PBEsol ΔSCF on r²SCAN geometries gives a defect pair of Si-site Ge and a Li interstitial in α-quartz SiO₂ (charge +1, atom: Ge with 4 O at 1.72 to 1.77 Å, part of the defect) (remark: such values missed their lab check) a core-level Ge 2p binding-energy shift (relative to Ge on Si's site at charge 0) of 0.96 eV.